Computed values

Compound, Case, Functional, Remark, Segregation energy from the film's middle (negative if favorable) [eV per N]
"m-HfO2 (-111) slab in vacuum (P21/c, 6 cation layers)", "bare, doped with 2 N for O and 1 O vacancy per 44 Å² cell, dopants in the second cation layer", one-shot HSE06 on r2SCAN+rVV10 orbitals and geometries, the same calculation in r2SCAN+rVV10 missed its lab check; includes a move of the O vacancy to the surface, -0.412